We ran r2SCAN meta-GGA on Ti3Co (#121) and found that its per-atom electron population of the occupied Ti(3d) states is 2.9, its occupied Ti 3d band center relative to the Fermi level is -1.47 eV, its per-atom electron population of the occupied Co(3d) states is 7.9 and its occupied Co 3d band center relative to the Fermi level is -2.21 eV. We ran r2SCAN meta-GGA on Hf4AlGeN2 (#187) and found that its per-atom electron population of the occupied Hf(5d) states is 2.8, its occupied Hf 5d band center relative to the Fermi level is -3.31 eV, its per-atom electron population of the occupied Al(3p) states is 2.2, its occupied Al 3p band center relative to the Fermi level is -2.83 eV, its per-atom electron population of the occupied Ge(4s) states is 1.4 and its occupied Ge 4s band center relative to the Fermi level is -9.28 eV. We ran r2SCAN+rVV10 on BaSrIn2Cl6 (#146) and found that its per-atom electron population of the occupied Ba(5p) states is 6.0, its VBM-referenced center of mass of the occupied Ba 5p partial DOS is -11.99 eV, its per-atom electron population of the occupied In(5s) states is 1.9, its VBM-referenced center of mass of the occupied In 5s partial DOS is -2.12 eV, its per-atom electron population of the occupied In(5p) states is 0.9 and its per-atom electron population of the occupied Cl(3p) states is 5.7. When ScAgInSn (#47) is calculated with r2SCAN meta-GGA, the per-atom electron population of the occupied In(5p) states is 2.3, the occupied In 5p band center relative to the Fermi level is -3.47 eV, the per-atom electron population of the occupied Sn(5s) states is 1.4, the occupied Sn 5s band center relative to the Fermi level is -7.65 eV, the per-atom electron population of the occupied Sn(5p) states is 2.9 and the occupied Sn 5p band center relative to the Fermi level is -3.20 eV. When PdPt9In2 (#123) is calculated with r2SCAN meta-GGA, the per-atom electron population of the occupied In(5p) states is 2.1 and the occupied In 5p band center relative to the Fermi level is -4.86 eV. When In3Ga3Sn (#148) is calculated with r2SCAN meta-GGA, the per-atom electron population of the occupied In(5s) states is 1.2, the occupied In 5s band center relative to the Fermi level is -4.87 eV, the per-atom electron population of the occupied In(5p) states is 1.7, the occupied In 5p band center relative to the Fermi level is -3.73 eV, the per-atom electron population of the occupied Ga(4s) states is 1.3 and the occupied Ga 4s band center relative to the Fermi level is -5.45 eV. When Ni4Al (#87) is calculated with r2SCAN meta-GGA, the per-atom electron population of the occupied Ni(3d) states is 8.9, the occupied Ni 3d band center relative to the Fermi level is -2.11 eV, the per-atom electron population of the occupied Al(3p) states is 2.6 and the occupied Al 3p band center relative to the Fermi level is -4.23 eV. When Ir3GaAl2 (P4/mmm) is calculated with r2SCAN meta-GGA, the per-atom electron population of the occupied Al(3p) states is 2.1 and the occupied Al 3p band center relative to the Fermi level is -5.83 eV. When Ti2VO3(PO4) (#1) is calculated with r2SCAN+U, the per-atom electron population of the occupied O(2p) states is 5.0 and the VBM-referenced center of mass of the occupied O 2p partial DOS is -5.54 eV. When MgAg2Zn2 (C2/m) is calculated with r2SCAN meta-GGA, the per-atom electron population of the occupied Ag(4d) states is 9.9, the occupied Ag 4d band center relative to the Fermi level is -5.52 eV, the per-atom electron population of the occupied Zn(3d) states is 10 and the occupied Zn 3d band center relative to the Fermi level is -7.82 eV. We ran r2SCAN meta-GGA on Nb2RuPd6 (#12) and found that its per-atom electron population of the occupied Nb(4d) states is 4.0, its occupied Nb 4d band center relative to the Fermi level is -3.09 eV, its per-atom electron population of the occupied Ru(4d) states is 7.3, its occupied Ru 4d band center relative to the Fermi level is -2.63 eV, its per-atom electron population of the occupied Pd(4d) states is 9.2 and its occupied Pd 4d band center relative to the Fermi level is -3.30 eV. When YTa2B6 (#191) is calculated with r2SCAN meta-GGA, the per-atom electron population of the occupied Y(4d) states is 2.4, the occupied Y 4d band center relative to the Fermi level is -4.73 eV, the per-atom electron population of the occupied Ta(5d) states is 3.8, the occupied Ta 5d band center relative to the Fermi level is -4.31 eV, the per-atom electron population of the occupied B(2p) states is 2.5 and the occupied B 2p band center relative to the Fermi level is -5.64 eV.